First-principles data

1. Y2Ga6As3N5 in Amm2: PET-MAD-S 1.6 (machine-learned potential) (remark: doubtful: the cell and its end members may not have kept one structure) energy of mixing from YGa3N4 and YGa3As4 in the Pmm2 structure 126.9 meV/atom